Simulation summary

PBEsol run on GeSi8C (space group R3m), (11-20) surface, 3.7 Å film finished: ionization potential = 5.17 eV
LDA run on rhombohedral indium(II) selenide, tantalum atom occupying a selenium lattice site (site 2 of 2), sublattice concentration 1/14 (remark: doubtful: the moment doesn't fit the electron count, so bands are partly filled on this k-mesh) finished: net spin moment of the cell = 0.600 μB, largest spin moment on one atom = 0.241 μB
HSE06 run on LuTaO4 (space group P2/c), Rh substituting for Lu, 1 in 4 (remark: doubtful: the result may have an error that comes from the set-up or the analysis) finished: mean distance from the doped site to its 8 nearest neighbours = 2.341 Å
LDA run on SnAu(100) surface (space group Pnma, orthorhombic), 17.3 Å thick film finished: work function = 4.54 eV
PBEsol run on Sr2AsBr (space group I41/amd) finished: formation energy = -1.64 eV/atom
MACE-MPA-0+D3(BJ) (machine-learned potential) run on ordered Si0.75Ge0.25S2 (space group I-42m, tetragonal) finished: volume = 20.8 Å³/atom
HSE06 run on Sc2GeSb2Te7 (space group P-3m1, trigonal), selenium atom occupying a tellurium lattice site (next to 3 Sc), sublattice concentration 1/21 finished: computed widest gap near the Fermi level = 0.534 eV, computed gap between filled and empty levels = 0.534 eV
r²SCAN+SOC run on CuPd3Pt2(110) surface (space group P4/mmm, tetragonal), 5.8 Å thick film finished: computed band gap = 0.00 eV
r2SCAN run on GaCu7Si2(100) surface (space group I4/mmm, tetragonal), 4.0 Å thick film (remark: doubtful: the cells may differ in a second way, such as a distortion that only some of them made, so their differences needn't come from the stated change) finished: surface energy = 1.06 J/m2
vdW-DF-cx run on K2SiP2 (space group Ibam, orthorhombic), germanium atom occupying a silicon lattice site, sublattice concentration 1/6 (remark: doubtful: it includes the strain energy of another functional's geometry) finished: substitution energy = 0.57 eV
HSE12 run on GaCoMn(100) surface (space group I4mm, tetragonal), 5.9 Å thick film (remark: doubtful: it includes the strain energy of another functional's geometry) finished: surface energy = 1.72 J/m2
HSE06 run on Al2Cu3CoHf2 (space group P3m1, trigonal), neutral antisite aluminum on the copper sublattice (next to 3 Al, 1 Co, 3 Cu and 4 Hf), 32-atom supercell finished: density of states within about 0.4 eV of the Fermi level = 0.313 states/eV per atom
PET-OMat-S (machine-learned potential) run on Zr2Ru3NiSi3 (space group Amm2) finished: formation energy = -0.71 eV/atom
WC run on Pd2AuZn (space group Fm-3m), (110) surface, 4.4 Å film finished: work function = 5.04 eV
r2SCAN run on CoNb8 (space group I4/mmm, tetragonal) finished: elastic constant C33 = 273.5 GPa, elastic constant C44 = 34.55 GPa, Poisson's ratio (Hill average) = 0.380, longitudinal speed of sound in a polycrystal = 5.355 km/s, transverse speed of sound in a polycrystal = 2.357 km/s, elastic Debye temperature = 307.5 K
WC run on HfTi3CN3 (space group Amm2, orthorhombic), neutral carbon self-interstitial, 32-atom supercell finished: density of states within about 0.4 eV of the Fermi level = 0.342 states/eV per atom